| crystal | symmetry | theory | remark | highest-frequency Γ mode without LO–TO splitting [cm^-1] |
|---|---|---|---|---|
| VInCaF6 | P312 | DFT-r2SCAN | without LO-TO splitting | 500 |
| SnInSb2 | Cmmm | HISS | without LO-TO splitting | 129 |
| RuTa2N | P-6m2 | DFT-PBEsol | without LO-TO splitting | 539 |
| In3Cu3Pd2 | P-62m | DFT-r2SCAN | without LO-TO splitting | 195 |